rhombohedral BaSrBiAt [R3m] was studied in PET-MAD-S 1.6 (machine-learned potential) (remark: without LO-TO splitting), where its top zone-centre optical mode equals 119 cm-1.

Within HSE06, a (0001)-oriented hexagonal Mg3Hf3Zr surface [P63/m] (4.9 Å film) is found to have a DOS near EF (about ±0.2 eV) of 0.901 states/eV per atom.

The (11-20) surface of Hf4C2AsTe [P-6m2] (6.9 Å film) was studied in rev-vdW-DF2, where its DOS near EF (about ±0.2 eV) equals 0.508 states/eV per atom.

Within EAM (force field), cubic Ti3Mo [Fm-3m] (remark: doubtful: the cell and its end members may not have kept one structure) is found to have an enthalpy of mixing ΔH_mix with respect to pure Im-3m molybdenum and Im-3m titanium of 9.645 meV/atom.